DFT results

| compound | theory | C-13 Fermi contact constant AFC at C1 [MHz] |
|---|---|---|
| NV⁻ in diamond with cap Si and back Si at (0, 0, −1)% strain, 1% ¹³C and 10% ²⁹Si | r2SCAN with core polarisation | 159 |